| formula | symmetry | method | remark | energy of formation [eV/atom] |
|---|---|---|---|---|
| barium silver gold oxide (Ba2AgAuO4) | C2/m | HSE06 | - | -1.40 |
| CaAuAg3 intermetallic | I4mm | HSE06 | - | -0.23 |
| Na2HgGeSe4 | I-42m | r²SCAN | - | -0.72 |
| barium cadmium bismuth hydride (BaCdBiH) | P3m1 | r2SCAN-L | - | -0.62 |
| K2NaI2Br | Immm | HSE06 | - | -1.68 |
| Au2CdSiS3Te | Cm | GGA-PBEsol | - | -0.25 |
| ordered Hf0.8Zr0.2S1.2Se0.8 | P3m1 | BEEF-vdW | - | -1.52 |
| ordered Sn0.5Ge0.4Si0.1 | Imm2 | r²SCAN | - | 0.08 |
| ZrFeRhGa intermetallic | F-43m | MS-PBEl | - | -0.64 |
| HfSn3S6Se2 | R-3m | LDA | doubtful: it includes the strain energy of another functional's geometry | -0.69 |
| gold indium telluride (AuInTe2) | P1 | HSE06 | - | -0.29 |
| Na2LaBiS4 | P2/m | GGA-PBEsol | - | -1.33 |